First-principles data

triclinic Bi4CoNi3O12 (space group P-1)
functional: DFT (r2SCAN)
maximum local spin moment: 2.680 μB

CuPt-ordered InAs0.5Sb0.5 (space group R3m), (11-20) biaxial strain, ε = -1.6%
functional: DFT (PBEsol)
remark: doubtful
DOS near E_F (about ±0.2 eV): 0.034 states/eV per atom